When Tl₃H₂Br (space group Immm) (at 1.5 GPa) is calculated with r2SCAN, the volume is 22.1 Å³ per atom.
When Al₂Se₂Te (space group I4₁md) (at 4 GPa) is calculated with PET-OMat-S (machine-learned potential), the volume is 25.8 Å³ per atom.
We ran PBEsol on SrLa₂Se₄ (space group Fd3̄m) and found that its volume is 34.9 Å³ per atom.
When NiRu (space group P4/mmm) is calculated with r2SCAN, the volume is 12.0 Å³ per atom.